Calculated properties

Task: estimate the r²SCAN result for TaNiSi2 in Cmcm.
Answer: volume per atom 13.6 Å^3/atom

Q: What does r²SCAN give for Au5Ag4Bi in P3m1?
A: The volume per atom is 21.1 Å^3/atom.